DFT results

Q: What does HSE06 on r2SCAN geometries give for a Ga atom (bonded to 5 O at 1.89 to 2.05 Å) in amorphous In-Ga-Zn-O (In:Ga:Zn = 1:2:1) (defect-free, melt-quenched sample 8) (remark: such values missed their lab check; a learned potential made the glass)?
A: The C_Q (e²qQ/h) of ⁷¹Ga is -10.8 MHz.

Q: What does PBEsol on HSE06 geometries give for Os substituting for Sn in rutile stannic oxide (space group P42/mnm, No. 136) (charge +1, spin 3/2, about D2h symmetry, nucleus: Sn with 6 O at 2.05 to 2.11 Å, 3.21 Å from the atom with the most spin, mean of 2 alike)?
A: The site spin magnetisation (Voronoi-cell integration) is 0.021 electrons.

Q: What does r2SCAN ΔSCF on r2SCAN+rVV10 geometries give for a surface Hf atom (bonded to 5 O and N, and to F of the adsorbate; 1.3 Å below the adsorbate-free surface's top heavy atom) beside intact adsorbed SiF4 on aminated monoclinic HfO2(001), with 3.8 bridging NH2 and 3.8 bridging OH per nm² (coverage 0.95 per nm²) (remark: its lab check passed, but had no case like this; the surface is metastable, as it has a lower form; its calibration, in a metal, may not carry over; less sure for a transition metal in a compound)?
A: The Hf 4f7/2 core ionization energy (relative to the vacuum level of the surface with no adsorbate, calibrated using one experimental peak) is 21.00 eV.

Q: What does HSE06//r2SCAN+rVV10 give for the reaction Cl(g) → Cl(surface) on germanium (100) surface, initially bare with p(2×2) buckled dimers, with 7.8 × 10¹⁴ Cl atoms/cm² adsorbed (A = 1.28 nm² per surface cell) (remark: r2SCAN+rVV10 missed its lab check on metals; a rebuilt layer, which a real surface needn't reach)?
A: The mean reaction energy between zero coverage and this coverage is -3.07 eV.

Q: What does LAK on r2SCAN geometries give for Si-substituted GaAlAs2 (P-4m2, 1.56% of As atoms replaced, dopant density 3.4×10²⁰ cm⁻³) (ordered alloy, periodically repeated neutral dopants, lattice constants fixed at the undoped r2SCAN values, no SOC) (remark: the same calculation in HSE06 missed its lab check)?
A: The optical band gap widening is 0.091 eV, the hole Drude effective mass is 0.517 m₀ and the Drude plasma frequency is 0.955 eV.

Q: What does rev-vdW-DF2 on r2SCAN+rVV10 geometries give for the reaction Ta-N + CH3OH → Ta-OCH3 + H-N of one molecule with one Ta-N bond in Ta3N5 (amorphous) (for one 1.98 Å Ta–N bond chosen for its low-energy transition state, attacked Ta coordinated by 5 N, leaving N by 3 Ta, Ta–N–Ta angles 95° and 159° to that bond) (remark: barely checked against measurements; a learned potential made the glass; other bonds change too; probably about 0.2 eV too low, to judge by coupled cluster on molecules; the search is unsure in glasses with a metal; the attacked bond doesn't fully break)?
A: The relative TS energy ΔETS (w.r.t. the gas-phase reactant and guest-free glass) is 1.31 eV.

Q: What does HSE06 on r2SCAN geometries give for substitutional W on the Si site at the Si-core vacancy-type Frank partial in carborundum (space group P63mc, No. 186) (4H polytype, b = 1/4[0001], line direction ⟨11-20⟩, fault plane (0001), lowest-energy core found, one defect every 12.3 Å along the line) (remark: not checked against measurements)?
A: The equilibrium charge state q at the dislocation core for EF = E_VBM + Eg/2 is 0.00 e, the stable q (bulk site, EF − EV = Eg/2) is 1 e, the (+2/+1) transition level above the bulk valence band maximum for the defect at the dislocation core is 0.78 eV, the (+1/0) transition level above the bulk valence band maximum for the defect at the dislocation core is 1.37 eV, the (0/-1) transition level above the bulk valence band maximum for the defect at the dislocation core is 2.03 eV and the charge transition level ε(+2/+1) in the bulk, relative to the VBM is 1.03 eV.

Task: estimate the HISS result for V_O + N near the interface of a-Al2O3 on a-InGaZnO4 (1.4 Å into the a-Al2O3 from interface 2) (remark: one site in one model; the passivant doesn't stay bonded at the defect; includes a wider rearrangement of the stack; an unsure charge correction; the same calculation in HSE06 missed its lab check).
Answer: Fermi level above the amorphous InGaZnO4 VBM at which charge states +5 and +4 have equal formation energy 1.71 eV and Fermi level above the amorphous InGaZnO4 VBM at which charge states +4 and 0 have equal formation energy 2.21 eV

Task: estimate the r²SCAN result for an O atom (bonded to 2 In, 1 Ga and 1 Zn; to 2 In and 1 Ga without the defect; 3.67 Å from the defect) at an O vacancy (charge 0; the missing O was bonded to 1 In, 1 Ga and 2 Zn; nearest metals In at 1.5 Å, Zn at 1.8 Å, Ga at 2.0 Å, Zn at 2.5 Å and Ga at 3.6 Å) in amorphous In-Ga-Zn-O (In:Ga:Zn = 1:3:2) (remark: such values missed their lab check; a learned potential made the glass).
Answer: ¹⁷O C_Q 3.82 MHz and quadrupolar asymmetry parameter ηQ 0.89

Q: What does ωB97X-D3(BJ) give for ZrHF3 + H2 → ZrH2F2 + HF (gas-phase protonolysis)?
A: The ΔS of reaction at 1 bar and 298 K is 23.7 J/(mol K) and the ΔZPE_rxn is 7.8 kJ/mol.

Q: What does r²SCAN give for Cr located at the Σ5 (001) twist grain boundary of bcc Mo (solute at its minimum-energy site, area per solute 0.99 nm²)?
A: The nearest Mo neighbour distance from the Cr solute is 2.46 Å, the atoms-in-molecules (AIM) charge of the Cr solute atom is 0.21 e, the Hirshfeld-projected local moment on the Cr impurity atom is 1.44 μB and the Voronoi cell volume of the Cr solute is 15.0 Å3.

Task: estimate the PBE0-D3(BJ)//ωB97X-D3(BJ) result for gaseous TeMePh (name: methyl(phenyl)tellurium) (remark: not checked against measurements; the ion is at best metastable).
Answer: adiabatic electron affinity (AEA) with the anion as a loose complex of fragments -0.01 eV and E(neutral) − E(anion) at the optimised anion geometry (weakly bound fragments) 2.12 eV

Q: What does TASK give for a regular Si-Si bond with added 2 H near the interface of SiO2 on Si0.5Ge0.5(001) strained to Si (1.6 Å into the Si0.5Ge0.5 from interface 1) (remark: one site in one model; one charge is only metastable; the passivant doesn't stay bonded at the defect; the defect moves or rebonds away from this site; includes a wider rearrangement of the stack; its rebonding leaves an atom further out short of a bond; its depth differs with its charge; the same calculation in HSE06 missed its lab check)?
A: The E(+1/0) − EV, with EV of Si0.5Ge0.5 is -2.70 eV.

Task: estimate the B3LYP-D4/C-PCM result for the second intermediate in the aqueous cleavage of the Ge-Ge bond of Ge(OH)3-GeH3 (a cluster model of germanium) by HF with H3O⁺ (3 further explicit waters, etchant at 1 mol/L, its parts already together, associative path; at this point: with the bond broken and a new group on the center).
Answer: germanium–germanium separation along the bond to the leaving group 3.926 Å, d(Ge–F) of the new bond 1.754 Å and angle subtended at the central atom by the added group and the leaving group 99 °

Q: What does PBEsol on r2SCAN+rVV10 geometries give for a shorted capacitor of polar (Pca21) Hf0.5Zr0.5O2 (001) between Ta-ended TaN(111) electrodes (8 cation planes thick, ordered alloy, rock-salt TaN strained to fit the film, abrupt single-domain model, polarization counted from cubic fluorite, with 1/2 H added for each outermost cation at its top interface, polarized away from the top interface) (remark: not checked against measurements)?
A: The out-of-plane internal field E_int in the film (positive if parallel to the polarization) is 4.7 MV/cm.

Task: estimate the ωB97M-V/SMD//B3LYP-D4 result for the aqueous cleavage of the B-O bond of B(OH)F-OSi(OH)3 (a cluster model of borosilicate glass) by F⁻ with NH4⁺ (3 further explicit waters, etchant at 1 mol/L, its parts already together, associative path) (remark: this method missed its lab check).
Answer: ΔEel(separated reactants → reactant complex) -58.3 kJ/mol, electronic energy of the first saddle point (B–F bond formation) measured from the separated reactants -58.6 kJ/mol, electronic energy of INT1 (adduct) relative to the isolated reactants -105.8 kJ/mol, ΔE_elec of the H-transfer transition state TS2 vs. separated reactants -39.6 kJ/mol, ΔE_elec of INT2 (adduct) vs. separated reactants -41.1 kJ/mol and relative electronic energy of the product complex (separated reactants set to zero) -92.6 kJ/mol